First-principles data

The band of the Si-O stretch of OH bonded to Si (mixed with the motion of the slab's own bonds; one mode per cell) at the reacting site before the step O-HfCl3* + H2 → O-HfHCl2* + HCl (earlier: HfCl4 binds at O-H and loses Cl as HCl) on α-cristobalite SiO2(101) slab bearing 4.9 single silanols (≡Si-OH) per square nanometer of surface (1.6 nm² surface cell) was studied in r²SCAN+rVV10, where its mean internuclear distance r of the bonds taking part in the stretch equals 1.634 Å, its bond-projected interatomic force constant in Cartesian coordinates equals 25.3 eV/Å² and its contribution of the assigned motion to the band equals 73 %.